DFT results

SrAg2AlSe4 in I222; PBEsol; average volume per atom: 24 Å³/atom
rhombohedral MgHg$_{2}$Zn$_{2}$S$_{5}$ in R3m, neutral O interstitial defect, vs. pure elements, 30 atoms/cell; PBEsol; E$_{f}$: -0.7 eV